First-principles data

- silver mercury fluoride (Ag₂HgF₄) [Pbam, no. 55]: a learned potential, harmonic, on a structure that the potential relaxed and DFT didn't lowest optical phonon at Γ (negative if imaginary) by a learned potential 38 cm⁻¹, highest phonon at Γ without the LO shift by a learned potential 394 cm⁻¹, lowest phonon among the waves that double the cell (negative if imaginary) by a learned potential 9 cm⁻¹, most imaginary phonon (negative, or 0 if there is none) by a learned potential 0 cm⁻¹, top of the phonon spectrum by a learned potential 398 cm⁻¹, mean phonon frequency by a learned potential 164 cm⁻¹
- LaY₃I₂Cl₂O₁₂ [P2₁2₁2, no. 18], element: I: a learned potential, harmonic, on a structure that the potential relaxed and DFT didn't lowest optical phonon at Γ (negative if imaginary) by a learned potential 45 cm⁻¹, highest phonon at Γ without the LO shift by a learned potential 784 cm⁻¹, lowest phonon among the waves that double the cell (negative if imaginary) by a learned potential 27 cm⁻¹, most imaginary phonon (negative, or 0 if there is none) by a learned potential 0 cm⁻¹, top of the phonon spectrum by a learned potential 825 cm⁻¹, mean phonon frequency by a learned potential 359 cm⁻¹